Simulation summary

We ran r2SCAN+rVV10 on an O atom (in C8H20HfO4; bonded to C and Hf, and to Si of the surface) of reacted Hf(OEt)4 (split into C6H15HfO3 (on O) and C2H5O (on Si)) on amorphous SiO2 with 4.1 OH groups/nm² (coverage 0.34 per nm²) (remark: one small patch, and a learned potential made the glass; the surface is metastable, as it has a lower form; other products may be lower) and found that its bond length O-C is 1.45 Å, its bond length O-Hf is 2.47 Å, its bond length O-Si (to the surface) is 1.64 Å and its height above the adsorbate-free surface's top heavy atom is -0.2 Å.
We ran r2SCAN meta-GGA on Zr on Ti's site next to a vacancy of Ti in rock-salt TiN (space group Fm-3m) (in the lowest form on its migration path) (remark: not checked against measurements) and found that its lowest principal value of the elastic dipole (positive if it expands the crystal) is 4.2 eV, its middle principal value of the elastic dipole (positive if it expands the crystal) is 4.9 eV and its highest principal value of the elastic dipole (positive if it expands the crystal) is 6.2 eV.
We ran a collision-limit estimate on PBE0-D3(BJ) on the gas-phase reaction Cr(CO)5(py) → Cr(CO)5 + pyridine (py: pyridine) (remark: not checked against measurements) and found that its log10 of an upper bound on the high-pressure rate constant in s⁻¹ (200 °C) is 3.8, its log10 of an upper bound on the high-pressure rate constant in s⁻¹ (300 °C) is 6.5 and its log10 of an upper bound on the high-pressure rate constant in s⁻¹ (400 °C) is 8.4.
We ran RPBE//r2SCAN+rVV10 on the reaction C2H5* → H* + C2H4(g) (β-hydride elimination; the group's β H atom goes to a surface Ga atom that is two bonds from its site) at two neighbouring top atoms (Ga-C2H5 and Ga-H) on H-terminated GaN(0001) apart from the reaction site (H on three top atoms in four, 1.05 nm² cell) (remark: not checked against measurements) and found that its reaction energy (to the separated products) is 0.95 eV, its reaction energy (to the adsorbed products, before desorption) is 0.97 eV and its desorption energy of the gaseous product is -0.02 eV.
We ran HSE06 ΔSCF on r2SCAN+rVV10 geometries on a Cl atom (in Cl5Si2; bonded to Si, and to Zn of the surface) of reacted Si2Cl6 (split into Cl5Si2 (on O and Zn) and Cl (on Ga)) on clean amorphous InGaZnO4 surface (coverage 0.86 per nm²) (remark: not checked against measurements; one small patch, and a learned potential made the glass; other products may be lower) and found that its core-level Cl 2p3/2 binding-energy shift (relative to Cl bonded to Si in gaseous Si2Cl6) is -0.03 eV.
When a recoiling C atom in C (space group Fd-3m) (bonded to 4 C, 184-atom cell at 0 K, kicked along [-0.04 -0.73 1], 35° from pointing at a bonded neighbour, on a line that passes 0.4 Å from the C atom 2.5 Å ahead) is calculated with r2SCAN molecular dynamics (remark: not checked against measurements; from the kinematics of one head-on collision with a free atom), the minimum Xe ion energy to give the threshold recoil (for any lasting damage) is 84.6 eV and the minimum electron energy to give the threshold recoil (for any lasting damage) is 127 keV.
When the second transition state in the aqueous cleavage of the Ge-Ge bond of GeH(GeH3)(OH)-GeH3 (a cluster model of germanium) by F⁻ (3 further explicit waters, etchant at 1 mol/L, direct path with no adduct; at this point: H transfer) is calculated with B3LYP-D4/C-PCM, the Ge-Ge distance (bond to the leaving group) is 4.113 Å and the magnitude of the imaginary frequency is 1398 cm-1.
When a threefold-coordinated Si with a dangling bond and three Si neighbours near the interface of SiO2 with Si0.75Ge0.25(001) pseudomorphically strained to Si (0.8 Å into the Si0.75Ge0.25 from interface 2, total charge -1, reaction: Si-H + H in a bond of the channel → bare Si + H2) is calculated with HISS (remark: one path at one site in one model; the bonds that change differ from those named; the products have a lower arrangement; the same calculation in HSE06 missed its lab check), the reverse barrier is 0.62 eV.
When an O atom (neighbours Zn at 1.99 Å (which has 4 O), In at 2.06 Å (5 O), In at 2.18 Å (6 O); 2.84 Å from the defect) at an O vacancy holding one H (charge -1; as H on metal; the missing O was bonded to 2 In and 2 Zn; nearest metals Zn at 1.5 Å, In at 2.1 Å, In at 2.2 Å, Zn at 2.4 Å and In at 3.4 Å) in amorphous In-Ga-Zn oxide (In:Ga:Zn = 2:1:1) is calculated with r2SCAN meta-GGA (remark: not checked against measurements; a learned potential made the glass; it may ionize in a larger cell; metals trap two of the electrons, and in HSE06 such forms are almost never as stable as charge +1; without the cell's charged background, about 0.2 eV higher per unit of positive charge; with the core hole its sign may differ), the initial-state O 1s binding-energy shift (relative to its element's mean in the defect-free film) is -0.63 eV and the initial-state O 1s binding-energy shift (relative to the same atom without the defect) is -0.52 eV.
When an O atom (bonded to 4 In at 2.23 to 2.33 Å) in amorphous In-Ga-Zn oxide (In:Ga:Zn = 3:2:1) (defect-free, quenched sample 1) is calculated with LAK on r2SCAN geometries (remark: such values missed their lab check; a learned potential made the glass), the quadrupole coupling C_Q of ¹⁷O is -1.67 MHz.
When the reaction Ru(CH3)Cp(CO)2(g) + 3 N2H4(g) → Ru(s) + 6 HCN(g) + 2 CO(g) + 7 H2(g) is calculated with rev-vdW-DF2 (remark: this method missed its lab check, putting depositions too far uphill), the electronic reaction energy is 8.53 eV, the reaction free energy with each gas at 1 bar (200 °C) is -0.78 eV, the reaction free energy with each gas at 1 bar (300 °C) is -2.31 eV and the reaction free energy with each gas at 1 bar (400 °C) is -3.85 eV.
When gaseous HfF4(NHMe2)⁺ (doublet, in loosely held pieces, cation of: (dimethylamine)tetrafluorohafnium) is calculated with ωB97X-D3(BJ), the shortest Hf-F distance is 1.888 Å and the Hf-N distance is 4.699 Å.